Calculated properties

When CaVSi4O10 in P4/ncc is calculated with r2SCAN+U, the avg. Bader charge (Ca) is 1.66 e, the avg. Bader charge (V) is 1.54 e, the avg. Bader charge (Si) is 3.35 e and the avg. Bader charge (O) is -1.66 e.